{"formula": "Si(100)-(2×1):Cl with one Cl on each dimer atom", "case": "etch step (*Si)2(*SiCl)Si• + IF5(g) → (*Si)2(*SiCl)SiF + IF4(g) (the dangling bond taking F from IF5), 1.18 nm² supercell", "xc": "transition-state theory on HSE06-D3(BJ)//r²SCAN+rVV10", "remark": "this method missed its lab check on barriers; semilocal DFT tends to lower or remove radicals' barriers", "log10 of the reaction rate per free site (s⁻¹) from the gas at 1 Torr and 25 °C": 3.5, "log10 of the reaction rate per free site (s⁻¹) from the gas at 1 Torr and 250 °C": 3.0, "log10 of the reaction rate per free site (s⁻¹) from the gas at 1 Torr and 600 °C": 2.9, "log10 k (k in s⁻¹) at 25 °C, starting from the adsorbed state": 10.5, "log10 k (k in s⁻¹) at 250 °C, starting from the adsorbed state": 11.7}
{"formula": "α-cristobalite SiO2(101) at a hydroxyl coverage of 4.9 nm⁻² (one OH per silanol Si)", "case": "reaction O-AlEt2* + NH2 → O-AlEt(CH2CH2)* + NH3 (hydrogen abstraction by a radical; following O-H* + AlEt3 → O-AlEt2* + C2H6; the grafted Al is bonded to one O and one OH of the surface), cell area 1.63 nm²", "xc": "transition-state theory on HSE06-D3(BJ)//r²SCAN+rVV10", "remark": "not checked against measurements; depends by tenths of an eV on whether the radical is hydrogen-bonded; depends on whether the radical takes a hydrogen bond", "log10 of the reaction rate per free site (s⁻¹) from the gas phase at 1 Torr and 100 °C": 5.1, "log10 of the reaction rate per free site (s⁻¹) from the gas phase at 1 Torr and 200 °C": 4.5, "log10 of the reaction rate per free site (s⁻¹) from the gas phase at 1 Torr and 300 °C": 4.0, "log10 of the reaction rate per free site (s⁻¹) from the gas phase at 1 Torr and 400 °C": 3.8, "log10 k for the surface reaction of the adsorbed reactant (k in s⁻¹, 100 °C)": 7.5, "log10 k for the surface reaction of the adsorbed reactant (k in s⁻¹, 200 °C)": 8.3}